Computed values

Mg₂La₃Ga₉ (C2/m), neutral La vacancy (V_La) (next to 14 Ga and 2 Mg), relative to the pure elements, supercell of 28 atoms / HSE06 (remark: doubtful: it includes the strain energy of another functional's geometry) / formation enthalpy: 3.07 eV
ScNiCu (Cmcm) / r2SCAN+rVV10 / electronic density of states near the Fermi level (within about 0.2 eV): 0.664 states/eV per atom